Computed values

chalcopyrite copper aluminum ditelluride by r2SCAN meta-GGA -> lattice constant a 6.042 Å, lattice parameter c 12.01 Å, mass density 5.239 g/cm^3, ⟨dNN⟩ 2.597 Å [experiment: a = 5.964 Å (chalcopyrite), density = 5.5 g/cm³ (chalcopyrite)]
Zn₂HgCdS₄ (space group #160) by PET-MAD-S 1.6+D3(BJ) (machine-learned potential) -> ΔEf -0.77 eV per atom
Cu₂NiCa (space group #160) by PET-OMat-S (machine-learned potential) -> C44 14.40 GPa, isotropic Poisson ratio (VRH) 0.303, longitudinal sound velocity vl (polycrystalline) 4.382 km s⁻¹, polycrystalline shear wave velocity 2.331 km s⁻¹, Debye temperature (elastic) 297.4 K
K2NaAu3C6 (space group C2/m) by r2SCAN meta-GGA -> reciprocal of the direction-averaged inverse hole effective mass 0.747 m_0, highest zone-center phonon frequency of the computed cell 2030 cm⁻¹, energy of mixing ΔE_mix (reference states: NaAuC₂ and KAuC₂, both in space group P4/mmm) 13.22 meV atom⁻¹
Nb₅W (space group #12) by DFT (PBEsol) -> V/N 17.1 Å3/atom
Hf2ZrTi3N6 (space group C2/m), at 3 GPa by HSEsol+SOC -> V/N 10.2 Å3/atom
Cd₂K₂SPo₂ (space group #12) by r2SCAN meta-GGA -> highest zone-center phonon frequency of the computed cell 314.2 cm⁻¹
A15 Nb3Ga (space group Pm-3n) by SevenNet-0 (machine-learned potential) -> ΔEf -0.19 eV per atom
BaHfAu2Ga2 (space group Amm2) by r2SCAN meta-GGA -> V/N 22.8 Å3/atom
AlGa₃P₂Sb₂ (space group #160), at the lattice parameters of Ga₃AlAs₂Sb₂ by DFT (PBEsol) (remark: without LO-TO splitting) -> top zone-centre optical mode 400 cm⁻¹
Cr₂W (space group #227) by HSE06 hybrid DFT -> lowest zone-centre optic mode frequency (negative when imaginary) 101.9 cm⁻¹
Ti₄N₃O (space group #65), at the lattice parameters of Zr₄N₃O by r2SCAN meta-GGA -> average DOS within approximately ±0.2 eV of the Fermi level 0.477 states/eV per atom
Zn₃Mg₂S₄Se (space group #160) by DFT (PBEsol) -> V/N 21.1 Å3/atom
Ga₂In (space group #141) by DFT (PBEsol) -> V/N 20.7 Å3/atom
PtPd₃Mn₄ (space group #123) by r2SCAN meta-GGA (remark: not the ground state; without LO-TO splitting) -> top zone-centre optical mode 244 cm⁻¹
TaHfN (space group #129) by DFT (PBEsol) -> V/N 13.8 Å3/atom
MoCoRh5Ga (space group Pmmm) by DFT (PBEsol) -> ΔEf -0.28 eV per atom
Pt₂PdMnO₆ (space group #65) by r²SCAN+rVV10 (remark: not the ground state) -> ΔEf -1.00 eV per atom
EuSb₂O₄I (space group #123) by r2SCAN meta-GGA -> net spin moment 0.76 Bohr magnetons per atom
Mg3Te2Se (space group Immm) by SevenNet-l3i5 (machine-learned potential) -> ΔEf -0.92 eV per atom
Bi₂CsF₇ (space group #65) by optB88-vdW -> calculated bandgap 3.75 eV
VTiCSi (space group #164) by rSCAN (remark: doubtful: it includes the strain energy of another functional's geometry) -> ΔEf -0.75 eV per atom
AuKTe₂ (space group #127), at the lattice parameters of KAuSe₂ by PET-OMat-S (machine-learned potential) (remark: without LO-TO splitting) -> top zone-centre optical mode 184 cm⁻¹
Fr2NaGaCl5F (space group I4mm) by N12 -> electron effective mass m* 0.50 m_0
BaSrSi (space group #131) by HLE17 (remark: doubtful) -> electron effective mass m* 0.88 m_0
Sn₄HfS₆Se₄ (space group #156), under biaxial strain of -0.75% in the (0001) plane by r²SCAN+D3(BJ) -> lowest zone-centre optic mode frequency (negative when imaginary) 12.80 cm⁻¹
NiAgY (space group #74) by r2SCAN meta-GGA -> V/N 18.2 Å3/atom
AlZn₂Cu₃ (space group #65) by HSE03 (remark: without LO-TO splitting) -> top zone-centre optical mode 284 cm⁻¹
Pb4SSe2Te (space group R3m), +3% biaxial strain in the (11-20) plane, other dimensions held by r2SCAN meta-GGA (remark: without LO-TO splitting) -> top zone-centre optical mode 197 cm⁻¹
K₄ICl₇ (space group #1) by PBEsol+D3 (remark: doubtful) -> reciprocal of the direction-averaged inverse hole effective mass 0.808 m_0
Al₂LaSi₂ (space group #164), under biaxial strain of +1% in the (0001) plane by HSE06 hybrid DFT -> average DOS within approximately ±0.2 eV of the Fermi level 0.323 states/eV per atom, total energy per atom referenced to zero strain 1.797 meV atom⁻¹, average in-plane stress (tensile positive) 1.298 GPa
AgTiZr (space group #107), uniaxially strained by +2% along [100], zero transverse strain by r²SCAN+D3(BJ) -> calculated bandgap 0.00 eV